crystal; space group; case; theory; remark; result
silver orthosilicate (Ag₄SiO₄); #86; oxygen self-interstitial; r2SCAN with HSE06 band edges; -; "charge-state transition level (0/-) referenced to the VBM 1.42 eV; charge-state transition level (0/-) under the CBM 0.43 eV"
hexagonal lanthanum sesquioxide; #164; germanium dopant on a lanthanum site neighboring an yttrium dopant on a lanthanum site; PBE0; "Ge_La–Y_La(-1) has rearranged away from the named sites; the host may rearrange around Ge_La–Y_La(-1)"; charge-state transition level (+/-) referenced to the VBM 3.81 eV